Within r2SCAN+rVV10, La2ZnBi4 (P-4m2, tetragonal) is found to have a shortest Zn–Bi bond length of 2.76 Å, a Bi–Bi nearest-neighbor distance of 3.24 Å and a shortest La–Zn bond length of 3.34 Å.

Within r2SCAN+rVV10, Sr3Ga2P4 (Pnnm) is found to have an EFG V_zz (Ga) of -2.92 ×10²¹ V/m², an electric field gradient asymmetry η at the gallium nucleus of 0.62, a Ga quadrupolar coupling constant C_Q (absolute value) of 12.1 MHz and a highest Ga NQR frequency of 6.42 MHz.

CuZr4Te8 (F-43m, cubic) was studied in r2SCAN+rVV10, where its real part of the dielectric function at 633 nm equals 0.88 and its imaginary part of the relative permittivity at 633 nm equals 9.1.

Ba2Ca2Ni3C5 (C2/m, monoclinic) was studied in DFT-r2SCAN, where its single-crystal elastic constant C46 equals -2.1 GPa.

Within DFT-r2SCAN, NiRh8 (I4/mmm) is found to have a product of resistivity and electron mean free path along the least favourable axis of 6.85 ×10⁻¹⁶ Ω m².

Sc2Cr2Ge2C (C2/m, monoclinic) was studied in DFT-r2SCAN, where its Drude plasma energy ħΩ_p equals 2.07 eV, its v_F,rms equals 2.60 ×10⁵ m/s, its ρ_0λ product equals 31.1 ×10⁻¹⁶ Ω m², its smallest principal plasma frequency equals 1.46 eV, its plasma frequency along the direction where it is highest equals 2.70 eV and its figure of merit ρλ along the optimal transport axis equals 18.5 ×10⁻¹⁶ Ω m².

Within r2SCAN+U shifted to the HSE06 gap, Fr2CoF5 (Pmmm, orthorhombic) is found to have a real part of the refractive index for E ∥ a at 589 nm of 1.54, a b-axis refractive index at 589 nm of 1.56 and a refractive index n_c at 589 nm of 1.55.

Within DFT-r2SCAN, Sc6NiPd5 (Immm, orthorhombic) is found to have a single-crystal elastic constant C11 of 177 GPa, a single-crystal elastic constant C12 of 95.0 GPa, a single-crystal elastic constant C13 of 88.1 GPa, a single-crystal elastic constant C22 of 170 GPa, a single-crystal elastic constant C23 of 95.3 GPa and a single-crystal elastic constant C33 of 176 GPa.

SnSb4Se7 (P2_1/m, monoclinic) was studied in r2SCAN+rVV10, where its number of electrons in occupied 5s states per Sn atom equals 1.9, its DOS-weighted average of E − E_VBM over occupied Sn 5s states equals -5.71 eV, its number of electrons in occupied 5p states per Sn atom equals 1.8, its number of electrons in occupied 5s states per Sb atom equals 1.9, its DOS-weighted average of E − E_VBM over occupied Sb 5s states equals -8.81 eV and its number of electrons in occupied 5p states per Sb atom equals 2.5.

Within r2SCAN shifted to the HSE06 gap, CaAg2HfF8 (Pmmm, orthorhombic) is found to have a static refractive index n(0) of 1.59, an ion-clamped dielectric constant of 2.53, a real part of the complex refractive index at 589 nm of 1.60, a long-wavelength birefringence of 0.007, a Δn(589 nm) of 0.008 and a V_d of 67.

Pd3Pt6Ag (P-3m1, trigonal) was studied in DFT-r2SCAN, where its shear modulus equals 55.9 GPa, its modulus of elasticity equals 155 GPa, its ν equals 0.38, its mass per unit volume equals 17.3 g cm⁻³, its hydrostatic bulk modulus equals 218 GPa and its elastic anisotropy (universal index) equals 0.93.

Within DFT-r2SCAN, Mo2Al8Si (C2/m, monoclinic) is found to have an unscreened intraband plasma energy of 3.06 eV, a lowest principal unscreened plasma frequency of 2.63 eV, an energy of the lowest plasmon mode of 17.97 eV, a solar absorptance of an opaque sample of 48 %, a T_vis of a 10 nm film of 18 % and an energy width ΔE of the hyperbolic window of 0.00 eV.

Cu2FeSe4 (Imma, orthorhombic) was studied in DFT-r2SCAN, where its max. atomic-sphere spin moment m_s equals 3.12 Bohr magnetons, its average spin splitting within 1 eV below the valence band maximum equals 0.063 eV, its average spin splitting within 1 eV above the conduction band minimum equals 0.051 eV and its E(best non-AM order) − E(best AM order) equals 15 meV per magnetic atom.

Within DFT-r2SCAN, Sr2MgSn (Fm-3m, cubic) is found to have a shear modulus of 20.0 GPa, a modulus of elasticity of 48.5 GPa, a ν of 0.22, a mass per unit volume of 3.93 g cm⁻³, a hydrostatic bulk modulus of 28.4 GPa and an elastic anisotropy (universal index) of 1.1.

Within DFT-r2SCAN, Ta4GeB (P4/mcc, tetragonal) is found to have a calculated band gap including spin-orbit coupling of 0.00 eV.

Within DFT-r2SCAN, Sr2Au3Al5 (Ibam, orthorhombic) is found to have a real part of the dielectric function at 633 nm of -8.2 and an imaginary part of the relative permittivity at 633 nm of 16.